{"formula": "Ti5Ga2C3", "sg": "R-3m", "xc": "r2SCAN meta-GGA", "formation energy from the elements [eV/atom]": -0.90}
{"formula": "Be8Cd7PbGe16P32", "sg": "I-4", "xc": "r²SCANh", "formation energy from the elements [eV/atom]": -0.18}